First-principles data

At the RPBE//rev-vdW-DF2 level, the reaction Br2* → 2 Br* on Si-terminated tetragonal WSi2(112) (remark: no saddle, as the path falls straight to the products; a reactant or product has no intact minimum) shows an energy of the proposed path's top relative to the gas-phase reactant of -0.94 eV.

According to rev-vdW-DF2, an ordered monolayer of the silanetriol C12H28O3Si (O-H* + R-Si(OH)3 → O-Si(OH)2R* + H2O, R = dodecyl) on hydroxylated monoclinic ZrO₂(1̄11) with 4.5 bridging OH per nm² (remark: this kind of calculation missed its lab check; the silanes aren't cross-linked; at one density or more, includes a rearrangement of the surface; at one density or more, protons moved, so the layer isn't quite the equation's product) has a packing density with the lowest energy per molecule (out of 2.25 and 4.51) of 2.25 molecules/nm².

At the DFT (r2SCAN) level, solute Y atoms in tantalum [Im3̄m] (remark: this method missed its lab check on differences between solutes; may not be converged with the cell's size; this route is in doubt) shows an equilibrium activation energy of diffusion by vacancies, from its most stable site of 3.08 eV.

At the CCSD(T)//ωB97X-D3(BJ) level, the homogeneous gas reaction Sn(CH₃)₄ + SiCl₂ → Sn(SiCl₂CH₃)(CH₃)₃ (bond insertion) (remark: the same calculation in ωB97M-V missed its lab check on activation energies; its basis overbinds saddles with such heavy atoms, so the barrier is probably too low) shows an activation enthalpy at 298 K (from separated reactants, singlet path) of 49.2 kJ/mol.

At the r2SCAN-D4/SMD//B3LYP-D4 level, the wet-etch step in which H₃PO₄ in water breaks the Hf-O bond of the HfO₂ cluster model Hf(OH)F₂-OHf(OH)₃ (3 further explicit waters, etchant at 1 mol/L, a path on which the metal first binds the new group) (remark: this method missed its lab check; includes the metal's uptake of water; the metal may hold too few waters; forms with a further bridge, which can be much lower, were left out) shows a Gibbs energy of the reactant complex relative to the separated reactants (25 °C) of -115.5 kJ/mol, a Gibbs energy of the first transition state relative to the separated reactants (Hf-O forms, 25 °C) of -97.6 kJ/mol, a Gibbs energy of the first intermediate relative to the separated reactants (with the bond whole and a new group other than water on the metal, 25 °C) of -154.6 kJ/mol, a Gibbs energy of the second intermediate relative to the separated reactants (with the bond whole and a new group other than water on the metal, 25 °C) of -115.5 kJ/mol and a Gibbs energy of the product complex relative to the separated reactants (25 °C) of -133.2 kJ/mol.

At the r2SCAN+rVV10//rev-vdW-DF2 level, the reaction Hf(CH3)2(Cp)* → Hf(CH3)2* + (Cp)* on Hf/N-terminated HfN(100) (remark: the same calculation in rev-vdW-DF2 missed its lab check; a much lower path may exist; no saddle, and the path may rise further) shows an energy of the proposed path's top above the adsorbed reactant of 2.08 eV.

According to B3LYP-D4/C-PCM with 12 explicit outer waters, Ta(C₆H₅O)(OH)₅⁻ (aq) (octahedral, singlet, ligand bound by 1 phenolic O; ligand, in any protonation state: phenolate) has a mean bond length from Ta to the ligand's phenolic O of 2.072 Å, a mean bond length from Ta to hydroxide of 1.991 Å, a number of hydrogen bonds donated to the outer waters of 5 and a number of hydrogen bonds accepted from the outer waters of 5.

According to RPBE ΔSCF on r2SCAN+rVV10 geometries, a surface Pt atom (bonded to 9 Pt, and to W of the adsorbate; 0.1 Å above the adsorbate-free surface's top heavy atom; one of 3 alike) beside the adsorbed product of the step WCl4* → WCl3* + Cl* (earlier: WCl5 dissociates at its bond to Cl) on bare (111)-oriented platinum surface (coverage 0.94 per nm²) (remark: its lab check passed, but had no case like this; the program warned about the relaxation's electronic state; the product may have lower forms) has a core-level Pt 4f7/2 binding energy (from the Fermi level, calibrated to one measured line) of 71.40 eV and a core-level Pt 4f7/2 binding-energy shift (relative to the substrate's own line) of 0.34 eV.